Calculated properties

According to LDA, Co2RhNi3Zn6 in Immm (remark: doubtful: it includes the strain energy of another functional's geometry) has a mixing enthalpy with respect to Fm-3m RhNiZn2 and Fm-3m CoNiZn2 of 4.544 meV atom⁻¹.